Simulation summary

Task: estimate the HSE result for RuAg2TlCl8 (P2/m).
Answer: sizes of the largest moments within atomic spheres (Ru) 0.76 μB